Simulation summary

Calculations on monoclinic (P21/c) HfO2 with Y on 6.25% of cation sites and H on 3.12% of anion sites (stress-free, one quasi-random Hf30Y2O62H2 cell) with r2SCAN+rVV10 yield an effective coordination number (ECN) of H of 2.9 and a mean bond distance of H to its bonded neighbours of 2.115 Å.